Simulation summary

We ran DFT-PBEsol on MgCaZn₃O₅ [#44] and found that its electron band mass is 0.26 mₑ.
We ran DFT-HSE06 on RbLiMgCl4 [I4mm] and found that its electron band mass is 0.47 mₑ.
We ran DFT-r2SCAN on ordered Cd₀.₄Hg₀.₂Zn₀.₄Se [#160] and found that its electron band mass is 0.07 mₑ.
When Na₂YBiO₄ [#10] is calculated with DFT-r2SCAN, the electron band mass is 0.49 mₑ.
When NbPtTl [#216] is calculated with DFT-PBEsol, the electron band mass is 0.15 mₑ.
When AgAuSnO₂ [#15] is calculated with DFT-PBEsol, the electron band mass is 0.42 mₑ.
When LiBiTi₂O₆ [#99] is calculated with r²SCAN+D3(BJ)-ATM (remark: doubtful), the electron band mass is 1.05 mₑ.
When Cd4Zn2S3Se3 [P3m1] is calculated with DFT (LDA), the electron band mass is 0.08 mₑ.
When WSnS2Te2 [C2] is calculated with TM (remark: doubtful), the electron band mass is 1.20 mₑ.
We ran r²SCAN+D3(BJ) on I₈Br₃Cl [#1] (remark: doubtful) and found that its electron band mass is 1.87 mₑ.
When Na₂TlCl₃ [#71] is calculated with DFT-PBEsol, the electron band mass is 0.76 mₑ.
We ran DFT-r2SCAN on CsGaGeSeS₃ [#1] and found that its electron band mass is 0.40 mₑ.